{"formula": "adsorbate-free GaAs(001) with the c(4×4)α structure", "case": "neutral P atom on As's site, 1.28 nm² cell", "xc": "rev-vdW-DF2//r2SCAN+rVV10", "remark": "r2SCAN+rVV10 missed its lab check", "segregation energy from the eighth atomic layer to the sixth atomic layer (negative if favourable) [eV]": 0.01}